crystal & space group & case & functional & remark & result & experiment \\
\hline
Sn7Si & Cm & +1.5% biaxial strain in the (001) plane & PET-MAD-S 1.6 (machine-learned potential) & - & volume 34 Å³/atom & - \\
yttrium lead tantalum oxide YPb₂TaO₆ & Amm2, No. 38 & +4.5% uniaxial strain along [010] & PBEsol & - & me* 0.46 m_0 & - \\
MgZnSn2O6 & Cm & - & PBE & - & ρ_calc 5.373 g/cm^3; mean NN distance 2.011 Å; a-axis length 11.32 Å; b lattice parameter 3.252 Å; c lattice constant 7.509 Å; β (conventional cell) 109.0 degrees & - \\
BiSbSeTe₂ & - & two-dimensional crystal, -1.5% uniaxial strain along a shortest lattice vector & r2SCAN & - & ionisation energy 5.2 eV & - \\
hcp Ag & - & - & r2SCAN & - & near-Fermi-level density of states (DOS, window half-width ≈ 0.2 eV) 0.268 states/eV per atom; average Fermi velocity 14.08 10⁵ m/s & - \\
cobalt nickel silicide CoNiSi₂ & P2₁, No. 4 & +2% uniaxial strain along [001] & LDA & - & near-Fermi-level density of states (DOS, window half-width ≈ 0.2 eV) 0.411 states/eV per atom & - \\
sodium lithium oxide NaLiO & P6₃/mmc, No. 194 & - & SCAN & - & me* 0.45 m_0 & - \\
Sr2TiNbO6 & P4/mmm & - & MACE-MPA-0 (machine-learned potential) & without LO-TO splitting & highest optical phonon frequency at Γ 562 cm-1 & - \\
HfTiO4 & C2/m & +4.5% biaxial strain in the (001) plane, other dimensions held & B3LYP+D3(BJ)-ATM & - & theoretical energy band gap 5.0 eV & HfTiO4 (orthorhombic, Pbcn): optical gap = 3.42 eV (nanostructure, nanocrystalline sputtered film, allowed indirect transition, optical transmission) \\
potassium gold fluoride K₂AuF₄ & C2/m, No. 12 & started as P2/c & PBE & - & volume 18 Å³/atom & - \\
copper indium oxide CuInO₂ & P4mm, No. 99 & - & PBEsol+U & - & near-Fermi-level density of states (DOS, window half-width ≈ 0.2 eV) 0.224 states/eV per atom; average Fermi velocity 6.496 10⁵ m/s & - \\
SrAg₂ZrSn₂ intermetallic & R3m, No. 160 & - & PBEsol & - & formation enthalpy -0.3 eV atom⁻¹ & - \\